Simulation summary

LaPt4CuGa2 (C2/m) by DFT (PBEsol) (remark: doubtful: it relaxed to a cell whose proportions differ from the given one's by over 8%) → volume 17.1 Å³ per atom
Ge2RuV5 (P-4m2) by HSE03 → lowest optical phonon at the zone centre (negative if imaginary) 148.2 cm⁻¹
AuCsS3U (Cmcm) by DFT (PBEsol) → volume 26.0 Å³ per atom
PdPtSi2 (P4mm) by MACE-MPA-0 (machine-learned potential) → formation energy -0.55 eV per atom
ordered Al0.25In0.75Br3 (C2), +0.8% (100) biaxial strain by rev-vdW-DF2 → energy relative to the unstrained cell 0.476 meV/atom, mean in-plane stress, positive in tension 0.397 GPa
Ag2AuPdSn2 (P4/nmm) by r2SCAN meta-GGA → volume 19.4 Å³ per atom
Br6MgSr2 (C2/m) by PET-MAD-S 1.6+D3(BJ) (machine-learned potential) → bulk modulus 26 GPa
BaBi2Se6 (P-31m) by HSE06 hybrid DFT → calculated band gap 0.00 eV
ordered BaSn0.75Ge2.25 (Cm), [001] axis strained uniaxially by +0.8% by PET-OMat-S (machine-learned potential) → volume 27.3 Å³ per atom
AlCoPtTi (Pmma), [010] axis strained uniaxially by +0.75% by r2SCAN meta-GGA → volume 13.8 Å³ per atom
alumina (Al2O3) (Pnma) by r2SCANh → calculated smallest direct gap 5.391 eV [observed: Al2O3 (α (sapphire), R-3c): band gap = 8.8 eV]
Cr2Cu3Ge (P63/mmc) by DFT (PBEsol) (remark: not the ground state) → volume 13.0 Å³ per atom
WCo2Ni (P4/mmm) by r2SCAN meta-GGA → mean Fermi velocity 2.478 10⁵ m/s, shear modulus (Hill average) 145.1 GPa, Young's modulus (Hill average) 373.5 GPa, elastic constant C11 433.9 GPa, elastic constant C12 207.6 GPa, elastic constant C13 229.4 GPa
ordered W0.5Mo0.5O3, atomically thin sheet by DFT (PBEsol) (remark: doubtful) → electron affinity 7.69 eV
ordered Ge0.75Si0.25 (P21/m) by CHGNet 0.3.0 (machine-learned potential) → lowest optical phonon at the zone centre (negative if imaginary) 26.67 cm⁻¹
La4SnTe4 (C2/m) by DFT (PBEsol) → density of states within about 0.2 eV of the Fermi level 0.149 states/eV per atom
NiSi4TiW2 (Pm) by DFT (PBEsol) → density of states within about 0.2 eV of the Fermi level 0.671 states/eV per atom, shear modulus (Hill average) 57.07 GPa, Young's modulus (Hill average) 156.6 GPa, Poisson's ratio (Hill average) 0.371, longitudinal speed of sound in a polycrystal 5.569 km/s, transverse speed of sound in a polycrystal 2.518 km/s
Si6VW2 (Immm), at 12 gigapascals by DFT-LDA → calculated band gap 0.00 eV
chlorogermane (GeH3Cl) (Cmc21) by DD-RSH-CAM → calculated smallest direct gap 8.478 eV
ordered Cu5Al0.5In0.5 (P-62m) by r2SCAN meta-GGA → formation energy -0.05 eV per atom
B2 AuY (Pm-3m) by DFT-LDA → calculated band gap 0.00 eV
C3H6N8 (P-1), +2% (001) biaxial strain, out-of-plane dimension fixed by rVV10 → energy relative to the unstrained cell 1.135 meV/atom, mean in-plane stress, positive in tension 1.010 GPa
Fe5Hg (Cmmm) by mBEEF (remark: doubtful: it includes the strain energy of another functional's geometry) → formation energy 0.16 eV per atom
fergusonite lutetium tantalate (C2/c), -1% (100) biaxial strain by HSE06 hybrid DFT → calculated smallest direct gap 5.771 eV, hole mass (harmonic mean over directions) 1.783 m_e, energy relative to the unstrained cell 2.820 meV/atom, mean in-plane stress, positive in tension -3.633 GPa
Cl6KRbZr (I-4) by DFT (PBEsol) → shear modulus (Hill average) 4.20 GPa, Young's modulus (Hill average) 11.15 GPa, elastic constant C11 19.02 GPa, elastic constant C12 5.29 GPa, elastic constant C13 7.84 GPa
FPbSbZn (P4/nmm) by r2SCAN meta-GGA → volume 21.8 Å³ per atom
PbSiAs2 (I-42d) by LAK (remark: doubtful: it includes the strain energy of another functional's geometry) → formation energy 0.03 eV per atom
F6KRe (Fm-3m) by SCAN+rVV10 → volume 22.5 Å³ per atom
Hf2O8TiZr (P-42m), -0.5% (001) biaxial strain by r2SCAN meta-GGA → mean electron effective mass 2.07 electron masses
I2Sr2Te (R-3m) by mBJ → mean electron effective mass 0.76 electron masses
CrFeH (Pmma) by r2SCAN meta-GGA → volume 7.7 Å³ per atom
Ni5Pt3 (I-4m2) by MACE-MPA-0 (machine-learned potential) (remark: without LO-TO splitting) → highest zone-center phonon frequency 231 cm⁻¹